{"formula": "SrLa2Cu6", "sg": "No. 191", "xc": "DFT (r2SCAN)", "calculated density [g/cm^3]": 6.49, "formation energy ΔEcp relative to the most competing phases [meV/atom]": 19, "energy of cohesion [eV/atom]": 3.81, "total density of states (TDOS) at EF [per eV per atom]": 0.60}